Calculated properties

HSE06 on r2SCAN geometries run on a-InGaZnO4 at a low density of 5.24 g/cm³, O atom (bonded to 1 In, 1 Ga and 1 Zn at 1.86 to 2.11 Å), defect-free, quenched sample 8 (remark: such values missed their lab check; a learned potential made the glass) finished: electric quadrupole coupling constant C_Q of the O-17 nucleus = 3.33 MHz